Computed values

an isolated pair of neutral Xe and Lu atoms, lowest electronic state found, the interaction energy over the bare nuclei's repulsion by scalar-relativistic r2SCAN (remark: not checked against measurements) => screening function φ(0.9 Å) 0.00754, screening function φ(1 Å) 0.00544, screening function φ(1.1 Å) 0.00399, screening function φ(1.2 Å) 0.00294, screening function φ(1.3 Å) 0.00221, screening function φ(1.4 Å) 0.00166
hexagonal Laves phase ReBe2, cell and coordinates from the r²SCAN meta-GGA by DFT-PBEsol => specific Sharvin conductance, (0001) plane 0.878 ×10¹⁵ S/m², specific Sharvin conductance, (10-10) plane 0.706 ×10¹⁵ S/m², specific Sharvin conductance, (11-20) plane 0.706 ×10¹⁵ S/m², specific Sharvin conductance, (10-11) plane 0.764 ×10¹⁵ S/m²
a-SiO2 with an OH site density of 4.1 sites/nm², reaction O-H* + HfCp(OMe)3 → O-Hf(C5H5)(OMe)2* + MeOH (HfCp(OMe)3 = (cyclopentadienyl)trimethoxohafnium), 1.45 nm² supercell by r2SCAN+rVV10 (remark: one patch of a glass that a learned potential made; the slab has a lower form) => d(Hf–O) of the new bond in the product 1.96 Å
Pd on Se's site in free-standing monolayer 2H-WSe2 by dielectric-dependent range-separated hybrid r2SCAN => stable charge state at midgap Fermi level 0.00 e, highest stable charge state 0.00 e, lowest accessible stable charge state q -1 e